Calculations on a W atom (bonded to 5 Cl, and to O of the surface) of intact adsorbed WCl5 on α-cristobalite SiO2(101) slab with single (Q3) silanols at a coverage of 4.9 nm⁻² (0.61 nm⁻² coverage) with HSE06 ΔSCF on r2SCAN+rVV10 geometries (remark: not checked against measurements; about the mean of a spin-split line; less sure for a transition metal in a compound) yield a W 4f7/2 binding energy shift relative to W bonded to 6 F in gas-phase WF6 of -5.11 eV.